Measurements on BaO3Ti (tetragonal perovskite) find a band gap of 3.2 eV (approximate value).
Task: estimate the HSE result for BaO3Ti (space group Amm2).
Answer: theoretical band gap 3.75 eV